Calculated properties

interstitial C at the coincidence interface of B20 CoSi(001) with Ti-terminated TiN(111), most stable interstitial site, one solute atom per 1.15 nm², matched at 6:15 surface cells, rotated by 0°, TiN strained by 1.5% and -2.4%; r2SCAN (remark: not checked against measurements; an idealized interface, with no sites tried inside the TiN; the host has moments that may be an artifact; the interface was relaxed in a higher electronic state); energy of the segregated solute minus that of the solute at an interstitial site in bulk CoSi -4.05 eV
interstitial N at the coincidence interface of B20 CoSi(001) with O-terminated α-quartz SiO2(0001), 1.54 nm² of interface per solute atom, surface cell ratio 8:7, relative rotation 0°, residual SiO2 strain 2.9% / 1.8%; RPBE (remark: not checked against measurements; an idealized interface, with no sites tried inside the SiO2; the partner has distorted; the host has moments that may be an artifact; the interface was relaxed in a higher electronic state); segregation energy for the energetically preferred site, interstitial solute in bulk CoSi as reference (negative = stable segregation) -3.12 eV
interstitial H at the coincidence interface of B20 CoSi(001) with Ti(0001), 1 solute per 1.15 nm², 6:15 surface unit cell match, twist angle 0°, Ti strain 3.4% and -0.5%; r2SCAN (remark: not checked against measurements; an idealized interface, with no sites tried inside the Ti; the partner has distorted; the host has moments that may be an artifact; the interface was relaxed in a higher electronic state); segregation energy for the energetically preferred site, interstitial solute in bulk CoSi as reference (negative = stable segregation) -1.66 eV
interstitial N at the coincidence interface of B20 CoSi(001) with Ru(0001), energetically preferred interstitial position, 0.96 nm² per solute atom, surface-cell ratio 5:15, rotation angle 11.6°, 2.5% and -1.4% strain applied to Ru; r2SCAN (remark: not checked against measurements; an idealized interface, with no sites tried inside the Ru; the host has moments that may be an artifact; the interface was relaxed in a higher electronic state); energy of the segregated solute minus that of the solute at an interstitial site in bulk CoSi -2.02 eV